{"compound": "BiSrO3", "space_group": "R-3, No. 148", "system": "(11-20) surface plane, 12.2 Å thin film", "method": "r2SCAN meta-GGA", "surface energy [J/m²]": 0.58}
{"compound": "NiLa2Sb", "space_group": "Pnma, No. 62", "system": "(010) surface plane, 9.0 Å thin film", "method": "SevenNet-0 (machine-learned potential)", "surface energy [J/m²]": 0.72}
{"compound": "wurtzite-derived zinc titanium nitride", "system": "(010) surface plane, 9.7 Å thin film", "method": "DFT (PBEsol)", "surface energy [J/m²]": 1.73}
{"compound": "BiAg5Pd6", "space_group": "Cmmm, No. 65", "system": "(010) surface plane, 12.5 Å thin film", "method": "r2SCAN+rVV10", "surface energy [J/m²]": 1.58}
{"compound": "AlWTaTi", "space_group": "F-43m, No. 216", "system": "(110) surface plane, 9.0 Å thin film", "method": "r2SCAN meta-GGA", "surface energy [J/m²]": 2.39}
{"compound": "Mo3Ta2", "space_group": "P4/mmm, No. 123", "system": "(001) surface plane, 8.0 Å thin film", "method": "r2SCAN+SOC", "remark": "doubtful: it includes the strain energy of another functional's geometry", "surface energy [J/m²]": 3.87}
{"compound": "Eu2PBr", "space_group": "R-3m, No. 166", "system": "(10-10) surface plane, 7.3 Å thin film", "method": "r2SCAN meta-GGA", "remark": "doubtful: it includes the strain energy of another functional's geometry", "surface energy [J/m²]": 0.79}
{"compound": "Pb2OF2", "space_group": "P42/nmc", "system": "(100) surface, 12.3 Å film", "method": "r2SCAN+rVV10", "surface energy [J/m²]": 0.50}